Simulation summary

α-cristobalite SiO2(101) with 4.9 single silanols per nm², band of the bend of CH bonded to two C and Ru (mixed with the C-C stretch of CH bonded to two C and Ru; the 4th highest in wavenumber of 5 such; one mode per cell) at the reacting site before the step O-Ru(C5H5)* + H2O → O-Ru(OH)* + CpH (earlier: RuCp2 binds at O-H and loses Cp as CpH), 1.6 nm² cell by r²SCAN+rVV10 (remark: not checked against measurements) → infrared intensity per cell for polarization perpendicular to the surface 0.0 km/mol